- CdGe3I8 [R-3m, no. 166]: DFT (LDA) (remark: doubtful: it includes the strain energy of another functional's geometry) mixing energy relative to GeI2 and CdI2 in the R-3m structure 3.958 meV per atom